Task: estimate the r²SCAN+U result for tetragonal CaMg₁₄VO₁₆ [P4/mmm, #123].
Answer: E_hull 43 meV/atom and calculated density 3.68 g/cc

Task: estimate the r²SCAN result for Sc6AsTe3S2 [C2/m].
Answer: ε′(633 nm) 1.0 and ε2 at 633 nm 12

Q: What does r²SCAN give for tetragonal Ta₄FeP [P4/mcc, #124]?
A: The total magnetic moment per atom is 0.00 μB per atom.

Task: estimate the r²SCAN+U+rVV10 shifted to the HSE06 gap result for orthorhombic Rb₂MnFeCl₆ [Immm, #71].
Answer: index of refraction along a at a wavelength of 589 nm 1.83, nb(589 nm) 1.82 and refractive index n in the crystallographic c direction at λ = 589 nm 1.81